First-principles data

ScAl3N4 (space group Amm2, no. 38), ε_[010] = -1.6%, uniaxial; r2SCAN; maximum first-shell bond length around scandium: 2.055 Å; average transverse strain: 0.470 %